{"formula": "amorphous SiO2 on amorphous InGaZnO4", "case": "O atom (bonded to 2 Si at 1.63 Å with an angle of 131°; 4.9 Å from the defect's centre; 5.5 Å into the amorphous SiO2 from the other interface) at an O vacancy (charge 0; 3.0 Å into the amorphous SiO2 from the interface) in a stack", "xc": "HSE06 ΔSCF", "remark": "atoms' shifts narrowly missed their lab check; one small model of the interface; includes this model's interface dipole", "O 1s chemical shift from the average binding energy in the bulk-like region of the amorphous InGaZnO4 in the absence of the defect [eV]": 1.50}